Simulation summary

Ta2Nb2C3, (11-20)-oriented film, thickness t ≈ 8 Å (ordered-cell indices), V substitution at the outermost Ta sites
functional: r²SCAN
remark: doubtful
vacuum work function: 3.8 eV